Computed values

## clean β-Ga2O3(010) slab, Cl atom (bonded to 2 Ga of the surface) of reacted TaCl5 (split into Cl4Ta (on Ga and O) and Cl (on Ga)), coverage 0.73 per nm²
r2SCAN+rVV10 results
remark: the surface is metastable, as it has a lower form; other products may be lower
closest Cl–Ga contact distance to the surface: 2.29 Å
max. Cl-Ga bond length (adsorbate-substrate): 2.34 Å
height relative to the topmost heavy atom of the surface before adsorption: 1.6 Å